LAK run on Pt2Pd3 (I4/mmm, tetragonal), +1.5% biaxial strain in the (110) plane finished: electronic DOS in a window of about ±0.2 eV centered on the Fermi energy = 1.806 states/eV per atom
r2SCAN run on La2PtS (R-3m, rhombohedral), on the lattice of La2PtSe finished: electronic DOS in a window of about ±0.2 eV centered on the Fermi energy = 0.671 states/eV per atom, mean Fermi speed = 2.533 10⁵ m/s
r2SCAN+rVV10 run on GeAs2STe3 (R3m), on the lattice of GeSb2STe3 finished: electronic DOS in a window of about ±0.2 eV centered on the Fermi energy = 0.042 states/eV per atom
HSE06 run on AgCoZnGa (F-43m, cubic) finished: electronic DOS in a window of about ±0.2 eV centered on the Fermi energy = 0.196 states/eV per atom, degree of spin polarisation around E_F = -9.99 %, maximum site-projected spin moment = 1.928 μB